Simulation summary

compound & case & functional & result \\
\hline
first intermediate in the aqueous cleavage of the Si-N bond of Si(NHSiH3)3-NH2 (a cluster model of silicon nitride) by HO2⁻ (keeping its O-O bond) & 3 further explicit waters, etchant at 1 mol/L, associative path; at this point: adduct & B3LYP-D4/C-PCM & Si-N bond distance (bond to the leaving group) 1.780 Å; Si-O bond length (entering group) 1.883 Å; angle subtended at the central atom by the added group and the leaving group 86 deg \\
the fifth intermediate in the aqueous cleavage of the Si-N bond of Si(NH2)3-NHSiH3 (a cluster model of silicon nitride) by H2SO4 & 3 further explicit waters, etchant at 1 mol/L, its parts already together, associative path; at this point: adduct & B3LYP-D4/C-PCM & Si-N bond distance (bond to the leaving group) 1.922 Å \\
the fourth transition state in the aqueous cleavage of the Si-N bond of Si(NH2)3-N(CH3)SiH3 (a cluster model of SiCN) by OH⁻ & 3 further explicit waters, etchant at 1 mol/L, associative path; at this point: Si-N breaks and 2 H transfers & B3LYP-D4/C-PCM & Si-N bond distance (bond to the leaving group) 2.178 Å; magnitude of the imaginary frequency ν‡ 686 cm⁻¹ \\
first intermediate of Si-N bond cleavage by NH$_{2}$O⁻ in the silicon nitride cluster model Si(OH)$_{3}$-NHSiH$_{3}$ in aqueous solution & 3 further explicit waters, etchant at 1 mol/L, associative path; at this point: adduct & B3LYP-D4/C-PCM & Si-N bond distance (bond to the leaving group) 1.737 Å \\
transition state of the gas-phase ligand exchange SiH3N(CH3)2 + AlH3 → SiH4 + AlH2(N(CH3)2) & on the singlet potential energy surface & ωB97X-D3(BJ) & breaking silicon–nitrogen bond distance 2.05 Å; Mayer bond order of the breaking Si–N bond 0.52; breaking aluminum–hydrogen bond distance 1.76 Å; Mayer bond order of the breaking Al–H bond 0.39; distance between the Si and H atoms of the bond being made 1.64 Å; forming-bond Si-H Mayer BO 0.55 \\
second transition state in the aqueous cleavage of the Si-N bond of Si(OSi(OH)3)(OH)2-NHSiH3 (a cluster model of nitride with silica on it) by HF & 3 further explicit waters, etchant at 1 mol/L, associative path; at this point: Si-N breaks & B3LYP-D4/C-PCM & Si-N bond distance (bond to the leaving group) 2.449 Å; magnitude of the imaginary frequency ν‡ 167 cm⁻¹ \\
third intermediate in the aqueous cleavage of the Si-N bond of SiF2-NH in the ring SiF2NH(SiH2NH)2 (a cluster model of silicon nitride) by acid hydrolysis with H3O⁺ & 3 further explicit waters, etchant at 1 mol/L, associative path; at this point: adduct & B3LYP-D4/C-PCM & Si-N bond distance (bond to the leaving group) 1.989 Å; Si-O bond length (entering group) 1.688 Å; angle subtended at the central atom by the added group and the leaving group 86 deg \\
transition state of the gas-phase reaction Si(CH3)3(NHSi(CH3)3) + Si(OH)(CH3)(OSiH3)2 → Si(CH3)(OSiH3)2(OSi(CH3)3) + Si(CH3)3(NH2) & singlet path; second reactant: a molecular model of a silanol beside a methyl; surface modeled: a low-k organosilicate & ωB97X-D3(BJ) & breaking silicon–nitrogen bond distance 1.89 Å; Mayer bond order of the breaking Si–N bond 0.78; breaking hydrogen–oxygen bond distance 1.67 Å; Mayer bond order of the breaking H–O bond 0.13; distance between the Si and O atoms of the bond being made 2.29 Å; forming-bond Si-O Mayer BO 0.32 \\
the second transition state in the aqueous cleavage of the Si-N bond of Si(NHSiH3)(NH2)2-NH2 (a cluster model of silicon nitride) by water (helped by H3PO4) & 3 further explicit waters, etchant at 1 mol/L, associative path; at this point: 2 H transfers & B3LYP-D4/C-PCM & Si-N bond distance (bond to the leaving group) 1.768 Å; magnitude of the imaginary frequency ν‡ 742 cm⁻¹ \\
second activated complex formed as water breaks the Si–N bond of Si(NH$_{2}$)$_{3}$-NHSiH$_{3}$ (a cluster mimicking silicon nitride) with the help of H$_{3}$PO$_{4}$ in an aqueous medium & 3 further explicit waters, etchant at 1 mol/L, associative path; at this point: H transfer & B3LYP-D4/C-PCM & Si-N bond distance (bond to the leaving group) 1.731 Å; magnitude of the imaginary frequency ν‡ 590 cm⁻¹ \\
third intermediate in the aqueous cleavage of the Si-N bond of SiF3-N(SiH3)2 (a cluster model of silicon nitride) by water (helped by H3PO4) & 3 further explicit waters, etchant at 1 mol/L, associative path; at this point: adduct & B3LYP-D4/C-PCM & Si-N bond distance (bond to the leaving group) 1.959 Å; Si-O bond length (entering group) 1.662 Å; angle subtended at the central atom by the added group and the leaving group 87 deg \\
the transition state of the gas-phase ligand exchange Si(CH3)3(N(CH3)2) + Si2H6 → SiH(CH3)3 + CH3N(CH3)SiH2SiH3 & singlet path & ωB97X-D3(BJ) & distance between the Si and N atoms of the bond being made 1.84 Å; forming-bond Si-N Mayer BO 0.81 \\